[DFT-r2SCAN] S substituting for Si at the coincidence interface of tetragonal MoSi2(110) with Si-terminated 3C-SiC(111), substitutional on Si (0.7 Å from the interface plane, one solute per 0.71 nm²), 4:9 commensurate cells, misorientation 0.1°, SiC strains -2% and -2.3% (remark: not checked against measurements; an idealized interface, with no sites tried inside the SiC; the solute relaxes over 1 Å off that site): impurity segregation energy with respect to a substitutional lattice site in bulk MoSi2 (negative if bound) = -1.49 eV
[r²SCAN molecular dynamics] clean Pt(111), one impact of a neutral 4 eV Xe atom, impact at 45° to the surface normal on a slab at 0 K, incoming line at perpendicular distances of 0.94 and 1.90 Å from two uppermost Pt atoms, depth positive below the highest host atom and negative above (remark: the total energy wasn't well conserved; one trajectory, not a mean): kinetic energy of the target slab 1.3 fs into the simulation = 0.00 eV, kinetic energy of the target slab 27.2 fs into the simulation = 0.00 eV, kinetic energy of the target slab 53.6 fs into the simulation = 0.00 eV, kinetic energy of the target slab 80.1 fs into the simulation = 0.00 eV, kinetic energy of the target slab 107.3 fs into the simulation = 0.02 eV, kinetic energy of the target slab 125.1 fs into the simulation = 0.15 eV
[r²SCAN-D4//ωB97X-D3(BJ)] gas-phase ion-pair formation e⁻ + Hdmap → (CH3)2NCH2C(CH3)OH⁺ (rearranged) + H⁻ + e⁻, parent molecule: 1-dimethylamino-2-propanol (remark: not checked against measurements): thermochemical threshold E_th(0 K) = 7.98 eV
[RPBE//rev-vdW-DF2] dissociation step *Rh(CH2CHCH2)3 → *Rh(CH2CHCH2)2 + *CH2CHCH2 on H/Rh(111) with 5.1 H atoms per nm² already on the surface, supercell area of 1.57 nm² (remark: the clean surface was searched harder than the layer; only an estimate, as no saddle converged; the clean surface's value is doubtful): ΔE_TS relative to the clean surface (gas-phase reference for both) = -0.40 eV
[optB88-vdW//rev-vdW-DF2] cleavage of Ti(C2H4)F3* into TiF3* and C2H4* on γ-TiAl(110) terminated by Al (remark: the same calculation in rev-vdW-DF2 missed its lab check): E_TS − E_IS, with the adsorbed reactant as initial state = 0.81 eV
[optB88-vdW//rev-vdW-DF2] reaction Ru(EtCp)2* → Ru(cyclo[C(CHCH3)CHCHCHCH])(EtCp)* + H* on Ru(0001) (remark: this method puts whole depositions too far uphill): reaction energy for separately adsorbed reactants and products = -1.85 eV
[CCSD(T)//PBE0-D3(BJ)] gas-phase reaction SiF3(NEt2) → SiF3(NHEt) + C2H4 (remark: not checked against measurements): ΔH_298K for the reaction = 70.1 kJ/mol
[transition-state theory on r²SCAN+rVV10] clean Cu(111), reaction [C6H6N]* + Hf(NO3)4 → NO3* + [C6H6N]Hf(NO3)3 at a full inhibitor layer of aniline (bound by aniline → C6H6N* + ½ H2; 5.4 per nm²), less one molecule per cell,, 1.48 nm² supercell, gas pressure 10 Pa (remark: not checked against measurements; a higher saddle may lie on the way; a surface atom is drawn up, over an unknown barrier; an unconfirmed saddle; with estimated vibrations): log10(A / s⁻¹) for the reaction from the adsorbed state at 250 °C = 13.0, log k (base 10, k in s⁻¹) for the surface reaction from the adsorbed state at 250 °C = -12.9